With PBE+D3(BJ), we obtain for an ultrathin sheet of copper indium phosphorus selenide in P-31c, trigonal (2-layer) an ionization energy of 5.6 eV.